First-principles data

1. MnCrF6 in R-3: r2SCAN magnetic moment 0.9 μB/atom
2. hexagonal Fe$_6$TiGe$_4$Si$_2$ in No. 191, +3% uniaxial strain along [1-100]: r2SCAN magnetic moment 0.0 μB/atom
3. γ-MnS in P63mc, at 4.5 GPa: HSE06 (remark: not the ground state) magnetic moment 2.5 μB/atom
4. tetragonal BeMnSe$_2$ in No. 115, spins parallel: LDA magnetic moment 1.2 μB/atom